[r2SCAN] TaV3Sn4 (Amm2): average distance from Ta to its 13 nearest neighbors = 2.924 Å